Simulation summary

With SevenNet-l3i5 (machine-learned potential), we obtain for Fe3Au8 in No. 12 (remark: doubtful: it relaxed to a cell whose proportions differ from the given one's by over 8%) a ΔEf of 0.11 eV atom⁻¹. With vdW-DF-cx, we obtain for Mn2FePt2CoAl2 in P-4m2 (remark: doubtful: it includes the strain energy of another functional's geometry) a ΔEf of -0.44 eV atom⁻¹. Calculations on VSi2C3 in Cmc21 (Cmc21 order with 56% unlike pairs) with optB86b-vdW (remark: doubtful: it includes the strain energy of another functional's geometry) yield a ΔEf of 0.04 eV atom⁻¹. With WC, we obtain for Pb3SiSe in Imma (remark: doubtful: it includes the strain energy of another functional's geometry) a ΔEf of 0.16 eV atom⁻¹. With r²SCAN, we obtain for La2InGa in No. 123 a ΔEf of -0.64 eV atom⁻¹. Calculations on CoRuP2 in P21/m with PBEsol yield a ΔEf of -0.66 eV atom⁻¹. With PBEsol, we obtain for Pb3ZrTi2O9 in No. 123 a ΔEf of -2.43 eV atom⁻¹. With PBEsol, we obtain for Ni2Pd2SbAs in No. 99 a ΔEf of -0.29 eV atom⁻¹. With r²SCAN, we obtain for Ta3NbN4 in No. 44 a ΔEf of -1.36 eV atom⁻¹. Calculations on CoAuAgSn2 in P3m1 (spins ferromagnetic) with LDA (remark: doubtful: it includes the strain energy of another functional's geometry) yield a ΔEf of 0.09 eV atom⁻¹. With vdW-DF3-opt1, we obtain for MgRuGa in No. 38 a ΔEf of -0.23 eV atom⁻¹. With PET-OMat-S (machine-learned potential), we obtain for FeCo7 in No. 123 a ΔEf of 0.01 eV atom⁻¹.